According to LDA on r2SCAN geometries, the I2-type BSF on (0001) in zinc oxide [P6₃mc] (2% biaxial compressive strain in the plane) has a −eΔφ across the fault, going toward the cation face (φ = electrostatic potential) of -0.087 eV.

According to LDA on r2SCAN geometries, the intrinsic stacking fault (ISF) on (111) in zinc telluride [F4̄3m] (εzz = +3% (z ∥ plane normal), enthalpy at the corresponding fixed σzz) has a −eΔφ across the fault, going toward the cation face (φ = electrostatic potential) of -0.024 eV.

According to HSE06 on r2SCAN geometries, the four-layer hexagonal inclusion on (111) in zinc selenide [F4̄3m] (both interfaces combined) has a −eΔφ across the fault, going toward the cation face (φ = electrostatic potential) of 0.034 eV.

According to HSE06 on r2SCAN geometries, the two-layer Shockley-type stacking fault with the Zhdanov sequence (6,2) on (0001) in silicon carbide [P6₃mc] (polytype 4H, Zhdanov indices towards the silicon face, 3% out-of-plane tensile strain, constant-stress enthalpy rather than bare energy) has a −eΔφ across the fault, going toward the cation face (φ = electrostatic potential) of -0.192 eV.

At the PBEsol on r2SCAN geometries level, the intrinsic stacking fault (ISF) on (111) in gallium antimonide [F4̄3m] (2% biaxial compressive strain in the plane) shows a −eΔφ across the fault, going toward the cation face (φ = electrostatic potential) of -0.027 eV.

At the PBEsol on r2SCAN geometries level, the twin lamella three spacings thick on (111) in InSb [F-43m] (both faces together) shows a −eΔφ across the fault, going toward the cation face (φ = electrostatic potential) of -0.003 eV.

According to LDA on r2SCAN geometries, the I2-type BSF on (0001) in aluminum nitride [P6₃mc] (2% biaxial compressive strain in the plane) has a −eΔφ across the fault, going toward the cation face (φ = electrostatic potential) of -0.447 eV.

According to PBEsol on r2SCAN geometries, the (111) coherent twin boundary in boron arsenide [F4̄3m] (rotation-type twin, compressed by 3% perpendicular to the fault plane, constant-stress enthalpy including the work term) has a −eΔφ across the fault, going toward the cation face (φ = electrostatic potential) of -0.040 eV.

At the HSE06 on r2SCAN geometries level, the intrinsic stacking fault (ISF) on (111) in cadmium selenide [F4̄3m] shows a −eΔφ across the fault, going toward the cation face (φ = electrostatic potential) of 0.056 eV.

At the LDA on r2SCAN geometries level, the (0001) I1 intrinsic stacking fault in gallium nitride [P6₃mc] (εxx = εyy = +2%, with x and y in the plane) shows a −eΔφ across the fault, going toward the cation face (φ = electrostatic potential) of -0.117 eV.

According to PBEsol on r2SCAN geometries, the T2-type planar fault (I3) lying on (0001) in boron nitride [P6₃mc] has a −eΔφ across the fault, going toward the cation face (φ = electrostatic potential) of -0.091 eV.

At the HSE06 on r2SCAN geometries level, the intrinsic stacking fault (ISF) on (111) in indium phosphide [F4̄3m] (2% biaxial compressive strain in the plane) shows a −eΔφ across the fault, going toward the cation face (φ = electrostatic potential) of 0.021 eV.

According to PBEsol on r2SCAN geometries, the extrinsic stacking fault (ESF) on (0001) in indium nitride [P6₃mc] has a −eΔφ across the fault, going toward the cation face (φ = electrostatic potential) of -0.246 eV.

At the LDA on r2SCAN geometries level, the intrinsic stacking fault (ISF) on (111) in zinc sulphide [F4̄3m] shows a −eΔφ across the fault, going toward the cation face (φ = electrostatic potential) of 0.007 eV.

At the LDA on r2SCAN geometries level, the four-layer hexagonal inclusion on (111) in aluminum phosphide [F4̄3m] (both interfaces combined) shows a −eΔφ across the fault, going toward the cation face (φ = electrostatic potential) of 0.122 eV.

At the LDA on r2SCAN geometries level, the (111) nanotwin three interplanar spacings thick in gallium arsenide [F4̄3m] (both interfaces combined) shows a −eΔφ across the fault, going toward the cation face (φ = electrostatic potential) of -0.007 eV.